Calculated properties

compound & symmetry & method & remark & ω$_{max}$(Γ) [cm^-1] \\
\hline
Ag$_2$Cu$_2$TiS$_4$ & I$\bar{4}$2m & GGA-PBEsol & without LO-TO splitting & 429 \\